Simulation summary

Compound  Case  Functional  Remark  Result
gas-phase reaction HfCp2Me2 + HF → HfCpMe2F + CpH  -  transition-state theory on ωB97M-V//PBE0-D3(BJ)  not checked against measurements; the barrier from the reactants' complex may be much higher  common logarithm of the pseudo-unimolecular rate constant in s⁻¹ at 200 °C with the co-reactant at 100 Pa -3.9; common logarithm of the pseudo-unimolecular rate constant in s⁻¹ at 300 °C with the co-reactant at 100 Pa -2.7; common logarithm of the pseudo-unimolecular rate constant in s⁻¹ at 400 °C with the co-reactant at 100 Pa -1.8
gas-phase reaction RuF6 + NH3 → RuF5(NH2) + HF  -  transition-state theory on ωB97M-V//PBE0-D3(BJ)  not checked against measurements; the functionals disagree widely; spin-contaminated; the reactants first form a complex; the barrier from the reactants' complex may be much higher  common logarithm of the pseudo-unimolecular rate constant in s⁻¹ at 400 °C with the co-reactant at 100 Pa 6.6
gas-phase reaction SiMe3(NHSiMe3) + HF → SiMe3F + SiMe3(NH2)  -  transition-state theory on r2SCAN-D4//PBE0-D3(BJ)  not checked against measurements; the barrier from the reactants' complex may be much higher  common logarithm of the pseudo-unimolecular rate constant in s⁻¹ at 200 °C with the co-reactant at 100 Pa -1.9; common logarithm of the pseudo-unimolecular rate constant in s⁻¹ at 300 °C with the co-reactant at 100 Pa -1.2; common logarithm of the pseudo-unimolecular rate constant in s⁻¹ at 400 °C with the co-reactant at 100 Pa -0.7
gas-phase reaction Ru(hfac)2 + H2O → Ru(OH)(hfac) + Hhfac  hfac: hexafluoroacetylacetonato  transition-state theory on ωB97M-V//PBE0-D3(BJ)  not checked against measurements; the saddle lies below the separated products; a ground state's spin is unsure; a lower saddle may have been missed; the barrier from the reactants' complex may be much higher  common logarithm of the pseudo-unimolecular rate constant in s⁻¹ at 200 °C with the co-reactant at 100 Pa -13.6; common logarithm of the pseudo-unimolecular rate constant in s⁻¹ at 300 °C with the co-reactant at 100 Pa -10.8; common logarithm of the pseudo-unimolecular rate constant in s⁻¹ at 400 °C with the co-reactant at 100 Pa -8.8
gas-phase reaction Mg(EtCp)2 + NH3 → Mg(EtCp)(NH2) + EtCpH  -  transition-state theory on CCSD(T)//PBE0-D3(BJ)  not checked against measurements; the saddle lies below the separated products; the barrier from the reactants' complex may be much higher  common logarithm of the pseudo-unimolecular rate constant in s⁻¹ at 200 °C with the co-reactant at 100 Pa -5.4; common logarithm of the pseudo-unimolecular rate constant in s⁻¹ at 300 °C with the co-reactant at 100 Pa -3.9; common logarithm of the pseudo-unimolecular rate constant in s⁻¹ at 400 °C with the co-reactant at 100 Pa -2.9
gas-phase reaction SbBr3 + HF → SbFBr2 + HBr  -  transition-state theory on r2SCAN-D4//PBE0-D3(BJ)  not checked against measurements; the barrier from the reactants' complex may be much higher  common logarithm of the pseudo-unimolecular rate constant in s⁻¹ at 200 °C with the co-reactant at 100 Pa -1.6; common logarithm of the pseudo-unimolecular rate constant in s⁻¹ at 300 °C with the co-reactant at 100 Pa -0.8; common logarithm of the pseudo-unimolecular rate constant in s⁻¹ at 400 °C with the co-reactant at 100 Pa -0.2
gas-phase reaction SiCl4 + H2O → SiCl3(OH) + HCl  -  transition-state theory on r2SCAN-D4//PBE0-D3(BJ)  not checked against measurements; the barrier from the reactants' complex may be much higher  common logarithm of the pseudo-unimolecular rate constant in s⁻¹ at 200 °C with the co-reactant at 100 Pa -5.6; common logarithm of the pseudo-unimolecular rate constant in s⁻¹ at 300 °C with the co-reactant at 100 Pa -4.0; common logarithm of the pseudo-unimolecular rate constant in s⁻¹ at 400 °C with the co-reactant at 100 Pa -2.9
gas-phase reaction AlEt2Cl + H2O → AlEt2(OH) + HCl  -  transition-state theory on ωB97M-V  not checked against measurements; the saddle lies below the separated products; the reactants first form a complex; the barrier from the reactants' complex may be much higher  common logarithm of the pseudo-unimolecular rate constant in s⁻¹ at 200 °C with the co-reactant at 100 Pa 2.4; common logarithm of the pseudo-unimolecular rate constant in s⁻¹ at 300 °C with the co-reactant at 100 Pa 2.4; common logarithm of the pseudo-unimolecular rate constant in s⁻¹ at 400 °C with the co-reactant at 100 Pa 2.5
gas-phase reaction AlCl3 + HF → AlFCl2 + HCl  -  transition-state theory on PBE0-D3(BJ)  not checked against measurements; the saddle lies below the separated products; the reactants first form a complex; the barrier from the reactants' complex may be much higher  common logarithm of the pseudo-unimolecular rate constant in s⁻¹ at 400 °C with the co-reactant at 100 Pa 6.5
the gas-phase reaction InCp3 + H2O → InCp2(OH) + CpH  -  transition-state theory on PBE0-D3(BJ)  not checked against measurements; the saddle lies below the separated products; the barrier from the reactants' complex may be much higher  common logarithm of the pseudo-unimolecular rate constant in s⁻¹ at 200 °C with the co-reactant at 100 Pa -0.8; common logarithm of the pseudo-unimolecular rate constant in s⁻¹ at 300 °C with the co-reactant at 100 Pa -0.4; common logarithm of the pseudo-unimolecular rate constant in s⁻¹ at 400 °C with the co-reactant at 100 Pa -0.2
gas-phase reaction Sn(iPr-amd)2 + H2O → Sn(OH)(iPr-amd) + HiPr-amd  iPr-amd: N,N'-diisopropylacetamidinato  transition-state theory on PBE0-D3(BJ)//ωB97M-V  not checked against measurements; the saddle lies below the separated products; the reactants first form a complex; the barrier from the reactants' complex may be much higher  common logarithm of the pseudo-unimolecular rate constant in s⁻¹ at 200 °C with the co-reactant at 100 Pa 2.4; common logarithm of the pseudo-unimolecular rate constant in s⁻¹ at 300 °C with the co-reactant at 100 Pa 2.3; common logarithm of the pseudo-unimolecular rate constant in s⁻¹ at 400 °C with the co-reactant at 100 Pa 2.2
gas-phase reaction Ge(NEtMe)4 + NH3 → Ge(NH2)(NEtMe)3 + HNEtMe  -  transition-state theory on ωB97M(2)//PBE0-D3(BJ)  not checked against measurements; the barrier from the reactants' complex may be much higher  common logarithm of the pseudo-unimolecular rate constant in s⁻¹ at 200 °C with the co-reactant at 100 Pa -12.8; common logarithm of the pseudo-unimolecular rate constant in s⁻¹ at 300 °C with the co-reactant at 100 Pa -10.1; common logarithm of the pseudo-unimolecular rate constant in s⁻¹ at 400 °C with the co-reactant at 100 Pa -8.2
gas-phase reaction WO2Br2 + NH3 → WO2Br(NH2) + HBr  -  transition-state theory on PBE0-D3(BJ)  not checked against measurements; the barrier from the reactants' complex may be much higher  common logarithm of the pseudo-unimolecular rate constant in s⁻¹ at 200 °C with the co-reactant at 100 Pa -3.6; common logarithm of the pseudo-unimolecular rate constant in s⁻¹ at 300 °C with the co-reactant at 100 Pa -2.5; common logarithm of the pseudo-unimolecular rate constant in s⁻¹ at 400 °C with the co-reactant at 100 Pa -1.7
the gas-phase reaction Cu(thd)2 + H2 → CuH(thd) + Hthd  thd: 2,2,6,6-tetramethyl-3,5-heptanedionato  transition-state theory on ωB97M-V//PBE0-D3(BJ)  not checked against measurements; the saddle lies below the separated products; oxidative addition wasn't searched  common logarithm of the pseudo-unimolecular rate constant in s⁻¹ at 200 °C with the co-reactant at 100 Pa -10.1; common logarithm of the pseudo-unimolecular rate constant in s⁻¹ at 300 °C with the co-reactant at 100 Pa -7.6; common logarithm of the pseudo-unimolecular rate constant in s⁻¹ at 400 °C with the co-reactant at 100 Pa -5.8
gas-phase reaction SiMe3(OEt) + NH3 → SiMe2(NH2)(OEt) + CH4  -  transition-state theory on CCSD(T)//PBE0-D3(BJ)  not checked against measurements; the barrier from the reactants' complex may be much higher  common logarithm of the pseudo-unimolecular rate constant in s⁻¹ at 200 °C with the co-reactant at 100 Pa -20.3; common logarithm of the pseudo-unimolecular rate constant in s⁻¹ at 300 °C with the co-reactant at 100 Pa -16.3; common logarithm of the pseudo-unimolecular rate constant in s⁻¹ at 400 °C with the co-reactant at 100 Pa -13.5
gas-phase reaction Ni(acac)2 + HF → NiF(acac) + Hacac  acac: acetylacetonato  transition-state theory on PBE0-D3(BJ)  not checked against measurements; the saddle lies below the separated products; a ground state's spin is unsure; the products need a change of spin; the barrier from the reactants' complex may be much higher  common logarithm of the pseudo-unimolecular rate constant in s⁻¹ at 200 °C with the co-reactant at 100 Pa 0.1; common logarithm of the pseudo-unimolecular rate constant in s⁻¹ at 300 °C with the co-reactant at 100 Pa 0.6; common logarithm of the pseudo-unimolecular rate constant in s⁻¹ at 400 °C with the co-reactant at 100 Pa 1.0
gas-phase reaction In(OtBu)3 + H2S → In(OtBu)2(SH) + tBuOH  -  transition-state theory on r2SCAN-D4//PBE0-D3(BJ)  not checked against measurements; the saddle lies below the separated products; the reactants first form a complex; the barrier from the reactants' complex may be much higher; at the collision or kT/h limit  common logarithm of the pseudo-unimolecular rate constant in s⁻¹ at 200 °C with the co-reactant at 100 Pa 6.8; common logarithm of the pseudo-unimolecular rate constant in s⁻¹ at 300 °C with the co-reactant at 100 Pa 6.8
gas-phase reaction MoEt6 + H2O → MoEt5(OH) + C2H6  -  transition-state theory on CCSD(T)//PBE0-D3(BJ)  not checked against measurements; the barrier from the reactants' complex may be much higher  common logarithm of the pseudo-unimolecular rate constant in s⁻¹ at 200 °C with the co-reactant at 100 Pa -6.3; common logarithm of the pseudo-unimolecular rate constant in s⁻¹ at 300 °C with the co-reactant at 100 Pa -4.7; common logarithm of the pseudo-unimolecular rate constant in s⁻¹ at 400 °C with the co-reactant at 100 Pa -3.7
gas-phase reaction Rh(EtCp)(chd) + H2 → RhH(chd) + EtCpH  chd: 1,3-cyclohexadiene  transition-state theory on ωB97M(2)//PBE0-D3(BJ)  not checked against measurements; the saddle lies below the separated products; oxidative addition wasn't searched  common logarithm of the pseudo-unimolecular rate constant in s⁻¹ at 200 °C with the co-reactant at 100 Pa -19.3; common logarithm of the pseudo-unimolecular rate constant in s⁻¹ at 300 °C with the co-reactant at 100 Pa -14.3; common logarithm of the pseudo-unimolecular rate constant in s⁻¹ at 400 °C with the co-reactant at 100 Pa -11.5
gas-phase reaction Ru(iPr-amd)2(CO)2 + H2 → RuH(iPr-amd)(CO)2 + HiPr-amd  iPr-amd: N,N'-diisopropylacetamidinato  transition-state theory on r2SCAN-D4//PBE0-D3(BJ)  not checked against measurements; oxidative addition wasn't searched  common logarithm of the pseudo-unimolecular rate constant in s⁻¹ at 200 °C with the co-reactant at 100 Pa -8.7; common logarithm of the pseudo-unimolecular rate constant in s⁻¹ at 300 °C with the co-reactant at 100 Pa -6.4; common logarithm of the pseudo-unimolecular rate constant in s⁻¹ at 400 °C with the co-reactant at 100 Pa -4.8
the gas-phase reaction BCl3 + H2O → BCl2(OH) + HCl  -  transition-state theory on PBE0-D3(BJ)  not checked against measurements; the barrier from the reactants' complex may be much higher  common logarithm of the pseudo-unimolecular rate constant in s⁻¹ at 200 °C with the co-reactant at 100 Pa -0.5; common logarithm of the pseudo-unimolecular rate constant in s⁻¹ at 300 °C with the co-reactant at 100 Pa 0.1; common logarithm of the pseudo-unimolecular rate constant in s⁻¹ at 400 °C with the co-reactant at 100 Pa 0.6
gas-phase reaction Ca(Me-amd)2 + H2O → Ca(OH)(Me-amd) + HMe-amd  Me-amd: N,N'-dimethylacetamidinato  transition-state theory on r2SCAN-D4//PBE0-D3(BJ)  not checked against measurements; the saddle lies below the separated products; the reactants first form a complex; the barrier from the reactants' complex may be much higher  common logarithm of the pseudo-unimolecular rate constant in s⁻¹ at 200 °C with the co-reactant at 100 Pa 5.1; common logarithm of the pseudo-unimolecular rate constant in s⁻¹ at 300 °C with the co-reactant at 100 Pa 5.8; common logarithm of the pseudo-unimolecular rate constant in s⁻¹ at 400 °C with the co-reactant at 100 Pa 6.3
gas-phase reaction Zr(OEt)4 + H2S → Zr(OEt)3(SH) + EtOH  -  transition-state theory on PBE0-D3(BJ)  not checked against measurements; the saddle lies below the separated products; the barrier from the reactants' complex may be much higher  common logarithm of the pseudo-unimolecular rate constant in s⁻¹ at 200 °C with the co-reactant at 100 Pa 1.7; common logarithm of the pseudo-unimolecular rate constant in s⁻¹ at 300 °C with the co-reactant at 100 Pa 1.8; common logarithm of the pseudo-unimolecular rate constant in s⁻¹ at 400 °C with the co-reactant at 100 Pa 1.9
the gas-phase reaction LaEt3 + NH3 → LaEt2(NH2) + C2H6  -  transition-state theory on ωB97M-V//PBE0-D3(BJ)  not checked against measurements; the reactants first form a complex; the barrier from the reactants' complex may be much higher  common logarithm of the pseudo-unimolecular rate constant in s⁻¹ at 200 °C with the co-reactant at 100 Pa 5.9; common logarithm of the pseudo-unimolecular rate constant in s⁻¹ at 300 °C with the co-reactant at 100 Pa 5.4; common logarithm of the pseudo-unimolecular rate constant in s⁻¹ at 400 °C with the co-reactant at 100 Pa 5.2
gas-phase reaction Bi(OiPr)3 + H2O → Bi(OH)(OiPr)2 + iPrOH  -  transition-state theory on ωB97M(2)//PBE0-D3(BJ)  not checked against measurements; the barrier from the reactants' complex may be much higher  common logarithm of the pseudo-unimolecular rate constant in s⁻¹ at 200 °C with the co-reactant at 100 Pa -0.1; common logarithm of the pseudo-unimolecular rate constant in s⁻¹ at 300 °C with the co-reactant at 100 Pa 0.3; common logarithm of the pseudo-unimolecular rate constant in s⁻¹ at 400 °C with the co-reactant at 100 Pa 0.7
gas-phase reaction RhI3 + NH3 → RhI2(NH2) + HI  -  transition-state theory on PBE0-D3(BJ)  not checked against measurements; the saddle lies below the separated products; a ground state's spin is unsure; the barrier from the reactants' complex may be much higher  common logarithm of the pseudo-unimolecular rate constant in s⁻¹ at 200 °C with the co-reactant at 100 Pa -3.8; common logarithm of the pseudo-unimolecular rate constant in s⁻¹ at 300 °C with the co-reactant at 100 Pa -2.5; common logarithm of the pseudo-unimolecular rate constant in s⁻¹ at 400 °C with the co-reactant at 100 Pa -1.7
gas-phase reaction Pd(acac)2 + HF → PdF(acac) + Hacac  acac: acetylacetonato  transition-state theory on PBE0-D3(BJ)  not checked against measurements; the saddle lies below the separated products; the barrier from the reactants' complex may be much higher  common logarithm of the pseudo-unimolecular rate constant in s⁻¹ at 200 °C with the co-reactant at 100 Pa -5.9; common logarithm of the pseudo-unimolecular rate constant in s⁻¹ at 300 °C with the co-reactant at 100 Pa -3.0; common logarithm of the pseudo-unimolecular rate constant in s⁻¹ at 400 °C with the co-reactant at 100 Pa -1.6
gas-phase reaction MoOF3 + H2 → Mo(O)HF2 + HF  -  transition-state theory on PBE0-D3(BJ)  not checked against measurements  common logarithm of the pseudo-unimolecular rate constant in s⁻¹ at 200 °C with the co-reactant at 100 Pa -5.8; common logarithm of the pseudo-unimolecular rate constant in s⁻¹ at 300 °C with the co-reactant at 100 Pa -4.1; common logarithm of the pseudo-unimolecular rate constant in s⁻¹ at 400 °C with the co-reactant at 100 Pa -3.0
the gas-phase reaction SiCl4 + HF → SiFCl3 + HCl  -  transition-state theory on CCSD(T)//PBE0-D3(BJ)  not checked against measurements; the barrier from the reactants' complex may be much higher  common logarithm of the pseudo-unimolecular rate constant in s⁻¹ at 200 °C with the co-reactant at 100 Pa -11.2; common logarithm of the pseudo-unimolecular rate constant in s⁻¹ at 300 °C with the co-reactant at 100 Pa -8.6; common logarithm of the pseudo-unimolecular rate constant in s⁻¹ at 400 °C with the co-reactant at 100 Pa -6.8
gas-phase reaction Sn(OEt)4 + NH3 → Sn(NH2)(OEt)3 + EtOH  -  transition-state theory on ωB97M(2)//PBE0-D3(BJ)  not checked against measurements; the saddle lies below the separated products; the barrier from the reactants' complex may be much higher  common logarithm of the pseudo-unimolecular rate constant in s⁻¹ at 200 °C with the co-reactant at 100 Pa 0.5; common logarithm of the pseudo-unimolecular rate constant in s⁻¹ at 300 °C with the co-reactant at 100 Pa 0.8; common logarithm of the pseudo-unimolecular rate constant in s⁻¹ at 400 °C with the co-reactant at 100 Pa 1.1
gas-phase reaction InH3 + NH3 → InH2(NH2) + H2  -  transition-state theory on r2SCAN-D4//PBE0-D3(BJ)  not checked against measurements; the barrier from the reactants' complex may be much higher  common logarithm of the pseudo-unimolecular rate constant in s⁻¹ at 200 °C with the co-reactant at 100 Pa -2.9; common logarithm of the pseudo-unimolecular rate constant in s⁻¹ at 300 °C with the co-reactant at 100 Pa -1.7; common logarithm of the pseudo-unimolecular rate constant in s⁻¹ at 400 °C with the co-reactant at 100 Pa -0.9
gas-phase reaction ZrMe4 + H2O → ZrMe3(OH) + CH4  -  transition-state theory on PBE0-D3(BJ)  not checked against measurements; the reactants first form a complex; the barrier from the reactants' complex may be much higher  common logarithm of the pseudo-unimolecular rate constant in s⁻¹ at 200 °C with the co-reactant at 100 Pa 4.4; common logarithm of the pseudo-unimolecular rate constant in s⁻¹ at 300 °C with the co-reactant at 100 Pa 4.2; common logarithm of the pseudo-unimolecular rate constant in s⁻¹ at 400 °C with the co-reactant at 100 Pa 4.1